Computed values

Compound, Symmetry, Method, Formation energy difference (RPA − DFT) [eV/atom]
NaCl-type CeN, -, derived from our DFT code (LDA) and from the RPA on formation and cohesion (on PBEsol's orbitals), 0.05
rock-salt LaN, No. 225, derived from VASP (BEEF-vdW) and from the RPA on formation and cohesion (on PBEsol's orbitals), -0.06